{"formula": "Pt2CdGa", "sg": "P4/mmm, No. 123", "xc": "PET-OMat-S (machine-learned potential)", "E_f [eV/atom]": -0.48}
{"formula": "AgCuCdGeSeS3", "sg": "P1, No. 1", "xc": "r²SCAN", "E_f [eV/atom]": -0.47}